DFT results

1. CClO2Pb in C2/m, +2% isotropic strain within the (010) plane: r²SCAN strain normal to the (010) plane -0.765 %